First-principles data

Q: What does r²SCAN give for Hf2Ti2N in Cmmm (remark: doubtful: the cell and its end members may not have kept one structure)?
A: The E_mix (ref. Ti4N and Hf4N, both Cmmm) is 13.94 meV per atom.

Task: estimate the rVV10 result for Hf2S3Se in P21/m.
Answer: direction-averaged hole mass m_h (harmonic mean) 0.412 mₑ, modulus of rigidity (Hill average) 24.57 GPa, polycrystalline Young's modulus (Hill) 60.66 GPa and Poisson's ratio (Hill) 0.234

Q: What does PET-OMat-S (machine-learned potential) give for a neutral Se vacancy defect (next to 4 Zn) in Hg3Zn5S5Se3 in P3m1 (48-atom supercell, elemental reference states)?
A: The defect formation enthalpy ΔH_f is 3.37 eV.

Q: What does PBEsol give for Cl replacing F (4-fold site) in NaF3 in R-3m (1 of 24 replaced)?
A: The theoretical widest DOS gap near the Fermi level E_F is 1.311 eV and the theoretical energy gap between occupied and unoccupied states is 1.311 eV.

Task: estimate the MACE-MPA-0 (machine-learned potential) result for a neutral O vacancy defect (next to 1 In, 1 Ir and 1 Sc) in Sc2IrInO8 in Cmmm (24-atom supercell, elemental reference states).
Answer: defect formation enthalpy ΔH_f 1.60 eV

Task: estimate the r2SCAN+SOC result for I replacing S in Sc4InS2 in P21/m (1 of 8 replaced) (remark: doubtful: it includes the strain energy of another functional's geometry).
Answer: substitution energy 3.75 eV

Q: What does PET-OMat-S (machine-learned potential) give for BaAsP2 in P-1?
A: The polycrystalline transverse sound velocity is 2.211 km/s and the θ_D^el is 245.6 K.

Task: estimate the PBEsol result for a neutral Ca-on-Mg antisite in Ca2MgAu in P4/mmm (32-atom cell).
Answer: density of states within about 0.4 eV of the Fermi energy 0.705 states/eV per atom

Task: estimate the WC result for Ni5Ru3 in Amm2 (remark: doubtful: it includes the strain energy of another functional's geometry).
Answer: E_f 0.12 eV/atom

Task: estimate the HSE06 result for the (0001) face of TaW2Mo2 in R-3m (9.1 Å thick film).
Answer: work function φ 4.16 eV

Q: What does PBEsol give for Al replacing In (site 1 of 2) in InGaAs2 in Pmm2 (1 of 6 replaced)?
A: The substitution energy is -0.52 eV.

Q: What does MACE-MPA-0 (machine-learned potential) give for a neutral Nb vacancy defect (site 1 of 4) in Hf2Nb4CN5 in P3m1 (48-atom supercell, elemental reference states)?
A: The defect formation enthalpy ΔH_f is 3.81 eV.

Q: What does PBEsol+DMFT give for SrMo6Se8 in R-3?
A: The largest persistent d-electron local moment in the paramagnet is 0.156 μB and the maximum short-time (τ = 0) d-shell moment is 1.719 μB.

Q: What does SevenNet-l3i5 (machine-learned potential) give for LiVF4 in Cmmm?
A: The V/N is 11.6 Å^3/atom.

Q: What does LDA give for the (110) face of PdCuAl2 in Fm-3m (12.7 Å thick film) (remark: doubtful: it includes the strain energy of another functional's geometry)?
A: The surface formation energy is 1.37 J/m².

Q: What does r²SCAN give for the (110) face of Hf2Zn2Ga in Cmmm (4.0 Å thick film)?
A: The density of states within about 0.2 eV of the Fermi energy is 0.736 states/eV per atom.

Q: What does HSE06 give for Li replacing Mg in MgYAu2 in P63/mmc (1 of 8 replaced)?
A: The density of states within about 0.4 eV of the Fermi energy is 0.458 states/eV per atom.

Task: estimate the PBEsol result for MnFe5Pd3Ni3 in Cm.
Answer: a 10.89 Å, cell parameter along the b axis 3.678 Å and unit-cell parameter c 8.146 Å

Task: estimate the LDA result for Ir5Cu2 in Immm (remark: doubtful: it includes the strain energy of another functional's geometry).
Answer: E_f 0.12 eV/atom

Task: estimate the r²SCAN result for Cd7ZnS5Se3 in P3m1.
Answer: a 4.176 Å and unit-cell parameter c 27.45 Å

Q: What does SevenNet-0 (machine-learned potential) give for a neutral S vacancy defect (site 2 of 3) in a sheet of V2Sn2S3Se5 (36-atom supercell, elemental reference states)?
A: The defect formation enthalpy ΔH_f is 1.11 eV.

Task: estimate the r²SCAN result for SrSbAsO6 in P312.
Answer: V/N 13.5 Å^3/atom

Q: What does N12 give for Zr2TiSn2Se10 in C2/m (remark: doubtful: it includes the strain energy of another functional's geometry)?
A: The E_f is -0.81 eV/atom.

Task: estimate the HSE06 result for Ta replacing Sc (13-fold site) in Sc3Ge2 in R-3 (1 of 18 replaced).
Answer: density of states within about 0.4 eV of the Fermi energy 0.467 states/eV per atom